Formula  Symmetry  Case  Theory  Result
BaTi4O9  #59  B_i center  the study of a defect (r2SCAN, against HSE06's band edges, with one trapped carrier's self-interaction removed)  E_form (mid-gap Fermi level, growth conditions favoring the defect) -3.38 eV; interstitial formation energy at mid-gap (elemental reference) -4.28 eV
LaCrSb3  Pbcm  (010) surface  r2SCAN+rVV10  E_surf 0.92 J/m2
CuGeAs2  #122  (001) surface plane  DFT (r2SCAN)  work function 4.99 eV
LaRhIn2  #63  -  DFT (r2SCAN)  E_f -0.77 eV atom⁻¹
Ta3Zn2N  #213  neutral V_N center  DFT (r2SCAN)  net magnetic moment of the vacancy supercell relative to the pristine supercell 0.00 Bohr magnetons
Zn2V4O9  #2  (102) surface plane  r2SCAN+U+rVV10  E_surf 1.40 J/m2
NaSnSbTe3  #12  -  hybrid DFT (HSE06)  theoretical bandgap 0.57 eV
alpha-HgS  -  Li_Hg center  the study of a defect (r2SCAN+rVV10, against HSE06's band edges, with one trapped carrier's self-interaction removed)  E_form (mid-gap Fermi level, growth conditions favoring the defect) 0.46 eV